{"compound": "monoclinic Lu2Zr2O7", "space_group": "C2/m", "method": "PBE0", "average volume per atom [A^3/atom]": 15.8}
{"compound": "ScAlO3", "space_group": "P63cm", "system": "temperature: 900, carriers: electrons, doping: 19", "method": "r²SCAN's bands with HSE06's correction to the gap (with spin-orbit coupling)", "calculated E_gap with SO coupling [eV]": 6.34}
{"compound": "orthorhombic Y4NiGa3", "space_group": "Pmm2", "method": "r2SCAN meta-GGA", "net spin moment [μB per atom]": 0.04}
{"compound": "tetragonal RaTa7O9", "space_group": "P4/mmm", "method": "the bands' velocities (r²SCAN, with PBEsol's spin-orbit correction)", "Drude plasma frequency from r2SCAN, SOC-corrected where applicable [eV]": 2.78}
{"compound": "cubic DyCu4In", "space_group": "F-43m", "method": "r2SCAN meta-GGA", "remark": "only rough, in a semimetal", "ratio of the two largest principal plasma energies (smaller/larger)": 1}
{"compound": "CaHf4N6", "space_group": "Cmcm", "method": "PBE0", "ε(0)": 33.6}
{"compound": "Sr3Al2O6", "space_group": "P1", "expt.": "Sr3Al2O6 (Pa-3): band gap 6.3 eV", "method": "HSE06 hybrid DFT", "calculated lowest direct bandgap [eV]": 4.89, "crystal density [g/cc]": 3.63, "E_hull (compound itself excluded from the hull) [meV atom⁻¹]": 103}
{"compound": "Li2Ba2In", "space_group": "P4/mbm", "method": "r2SCAN meta-GGA", "remark": "the magnetic order is undecided", "maximum magnetic moment on an individual atom [Bohr magnetons]": 0.04, "net magnetization [T]": 0.02, "absolute value of the spin polarization at E_F [%]": 6}
{"compound": "gamma-Fe2WO6", "method": "r²SCAN+U", "remark": "without LO-TO splitting", "maximum zone-center phonon frequency (no LO-TO splitting) [cm^-1]": 848}
{"compound": "Pt3Au2", "space_group": "R-3m", "method": "r2SCAN meta-GGA", "average volume per atom [A^3/atom]": 16.1}
{"compound": "palmierite-type strontium orthophosphate", "method": "r2SCAN meta-GGA", "net spin moment [μB per atom]": 0.00}
{"compound": "tetragonal ZrNbTc", "space_group": "P4/nmm", "system": "spin-orbit: if heavy", "method": "r2SCAN meta-GGA", "electrical resistivity of a square nanowire 8 nm wide at room temperature (r2SCAN, with any SOC correction) [μΩ·cm]": 31.0}
{"compound": "rhombohedral In4SnSe8", "space_group": "R3m", "method": "HSEsol", "ε(0)": 14.9}
{"compound": "orthorhombic HfZr2N", "space_group": "Cmc21", "method": "the bands' velocities (r²SCAN, with PBEsol's spin-orbit correction)", "ħω_p (r²SCAN) [eV]": 2.46}
{"compound": "tetragonal LaAgHg5", "space_group": "P4/mmm", "method": "r2SCAN meta-GGA", "crystal density [g/cc]": 11.57, "E_hull (compound itself excluded from the hull) [meV atom⁻¹]": 20, "electronic density of states at the Fermi level N(E_F) [per eV per atom]": 0.72}
{"compound": "monoclinic Mg2Cd2Te3Se", "space_group": "C2", "method": "DD-r²SCANH with spin-orbit coupling", "E_g^dir − E_g (DD-r2SCANH) [eV]": 0.00}